| Crystal | Case | Theory | Remark | Result |
|---|---|---|---|---|
| (101) surface of α-cristobalite (SiO₂) with 4.9 Cl nm⁻² | one impact of a neutral 25 eV Ar atom, θ = 0° from the surface normal, impact parameter b = 1.52 Å (Cl, height 1.5 Å) and 1.48 Å (Si, depth 0.5 Å), T_slab = 0 K, depth = 0 at the topmost host atom, negative above | r2SCAN molecular dynamics | one trajectory, not a mean | kinetic energy of the slab (at 1.2 fs) 0.00 eV; kinetic energy of the slab (at 7.1 fs) 0.00 eV; kinetic energy of the slab (at 13 fs) 0.01 eV; kinetic energy of the slab (at 19 fs) 0.18 eV; kinetic energy of the slab (at 25.3 fs) 1.84 eV; kinetic energy of the slab (at 26.7 fs) 2.53 eV |
| bare GaN(10-10) | ordered monolayer of the phosphonic acid C10H6F17O3P (R-PO(OH)2 → RPO3H* + H*, R = 1H,1H,2H,2H-perfluorodecyl, H* on a surface anion), 2.43 molecules per nm², 2 per cell | BEEF-vdW on rev-vdW-DF2 geometries | not checked against measurements; protons moved, so the layer isn't quite the equation's product | reaction energy per molecule (from the uncoated surface and the gas, negative if favourable) -5.53 eV |
| fifth transition state in the aqueous cleavage of the Si-O bond of SiF3-OSn(OH)3 (a cluster model of a silicate of Sn) by F⁻ | 3 further explicit waters, etchant at 1 mol/L, associative path; at this point: Si-O breaks | ωB97M-V/SMD//B3LYP-D4 | - | Si-O Wiberg bond order (bond to the leaving group) 0.07; intrinsic atomic orbital charge on the central Si 2.04 e; intrinsic atomic orbital charge on the leaving O -0.93 e |
| the reaction TiCp2* → Ti(cyclo[CCHCHCHCH])(Cp)* + H* on Si-terminated TiSi(210) (axes b < c < a) | - | rev-vdW-DF2 | - | C-H distance in the transition state (breaking bond) 1.61 Å; magnitude of the transition state's imaginary frequency (rigid slab) 951 cm-1; net Bader charge on the adsorbate in the transition state -0.21 e; zero-point correction to the forward barrier -0.17 eV |